## bare Rh(111), F atom (bonded to C; F-C 1.35 Å; one of 4 alike) of intact adsorbed hexafluorobutadiene, coverage 1.01 per nm²
r²SCAN ΔSCF on r²SCAN+rVV10 geometries results
remark: its lab check passed, but had no case like this
core-level F 1s binding energy (from the Fermi level, calibrated to one measured line): 685.38 eV

## bare monoclinic HfO2(-111), F atom (bonded to C; one of 5 alike) of intact adsorbed hexafluoroacetylacetone (enol), coverage 0.76 per nm²
r²SCAN ΔSCF on r²SCAN+rVV10 geometries results
remark: its lab check passed, but had no case like this; at best metastable, as a reacted form is lower
core-level F 1s binding energy (from the vacuum level of the adsorbate-free surface, calibrated to one measured line): 693.42 eV

## Si(100)-(2×1), with one F on each dimer atom, surface F atom (bonded to Si, and to Al of the adsorbate; level with the adsorbate-free surface's top heavy atom) beside reacted AlMe3 (split into C2H6AlF (with F from the slab, on F) and CH3 (on Si)), coverage 0.85 per nm²
HSE06 ΔSCF on r²SCAN+rVV10 geometries results
remark: its lab check passed, but had no case like this; other products may be lower
core-level F 1s binding energy (from the vacuum level of the adsorbate-free surface, calibrated to one measured line): 692.91 eV

## amorphous Al2O3 surface at a coverage of 7.2 OH per nm², F atom (bonded to Mo; accepting an H bond from O; F-Mo 1.89 Å; one of 4 alike) of intact adsorbed MoF6, surface concentration Γ = 0.90 nm⁻²
PBEsol ΔSCF on r²SCAN+rVV10 geometries results
remark: its lab check passed, but had no case like this; one small patch, and a learned potential made the glass; the surface is metastable, as it has a lower form; includes a rearrangement of the slab; at best metastable, as a reacted form is lower; a bond of the surface opens
core-level F 1s binding energy (from the vacuum level of the adsorbate-free surface, calibrated to one measured line): 690.04 eV

## bare (110)-oriented molybdenum surface, F atom (bonded to 3 Mo of the surface; one of 2 alike) of reacted hexafluorobutadiene (split into C4F4 (on Mo) and 2 × F (on Mo)), surface concentration Γ = 0.89 nm⁻²
RPBE ΔSCF on r²SCAN+rVV10 geometries results
remark: its lab check passed, but had no case like this; other products may be lower
core-level F 1s binding energy (from the Fermi level, calibrated to one measured line): 684.54 eV

## clean NiAl(110) surface, F atom (bonded to Ti, and to Al of the surface; one of 3 alike) of intact adsorbed TiF4, surface concentration Γ = 1.08 nm⁻²
PBEsol ΔSCF on r²SCAN+rVV10 geometries results
remark: its lab check passed, but had no case like this
core-level F 1s binding energy (from the Fermi level, calibrated to one measured line): 685.17 eV

## α-cristobalite SiO2(101) surface with 4.9 single silanol groups per nm², F atom (bonded to Hf; one of 4 alike) of intact adsorbed HfF4, surface concentration Γ = 0.61 nm⁻²
PBEsol ΔSCF on r²SCAN+rVV10 geometries results
remark: its lab check passed, but had no case like this
core-level F 1s binding energy (from the vacuum level of the adsorbate-free surface, calibrated to one measured line): 690.96 eV

## clean monoclinic ZrO2(-111) slab, F atom (bonded to 3 Zr of the surface) of reacted F2 (split into 2 × F (on Zr)), surface concentration Γ = 0.75 nm⁻²
HSE06 ΔSCF on r²SCAN+rVV10 geometries results
remark: its lab check passed, but had no case like this; other products may be lower
core-level F 1s binding energy (from the vacuum level of the adsorbate-free surface, calibrated to one measured line): 690.32 eV

## (0001)-oriented β-Si3N4 with surface concentrations of 6.0 × 10¹⁴ NH2/cm² and 6.0 × 10¹⁴ NH/cm², F atom (in C2F3O2, which has no bond to the surface; bonded to C; one of 3 alike) of reacted CF3COOH (split into C2F3O2 (with no bond to the surface) and H (on N)), surface concentration Γ = 0.67 nm⁻²
HSE06 ΔSCF on r²SCAN+rVV10 geometries results
remark: its lab check passed, but had no case like this; other products may be lower
core-level F 1s binding energy (from the vacuum level of the adsorbate-free surface, calibrated to one measured line): 692.08 eV

## bare RuAl(110), F atom (in F3S; bonded to S; one of 3 alike) of reacted SF6 (split into F3S (on Ru), 2 × F (on Al and Ru) and F (on Al)), coverage 1.00 per nm²
RPBE ΔSCF on r²SCAN+rVV10 geometries results
remark: its lab check passed, but had no case like this; other products may be lower
core-level F 1s binding energy (from the Fermi level, calibrated to one measured line): 685.86 eV

## Ru(0001) with 1 ML of H in fcc sites, F atom (in C4HF6; bonded to C; F-C 1.31 Å; one of 2 alike) of reacted hexafluorobutadiene (turned into C4HF6 (with H from the slab, on Ru)), surface concentration Γ = 0.99 nm⁻²
PBEsol ΔSCF on r²SCAN+rVV10 geometries results
remark: its lab check passed, but had no case like this; other products may be lower
core-level F 1s binding energy (from the Fermi level, calibrated to one measured line): 687.60 eV

## bare (0001)-oriented cobalt surface, F atom (bonded to 3 Co of the surface; one of 2 alike) of reacted XeF2 (split into Xe (with no bond to the surface) and 2 × F (on Co)), surface concentration Γ = 1.19 nm⁻²
PBEsol ΔSCF on r²SCAN+rVV10 geometries results
remark: its lab check passed, but had no case like this; other products may be lower
core-level F 1s binding energy (from the Fermi level, calibrated to one measured line): 683.86 eV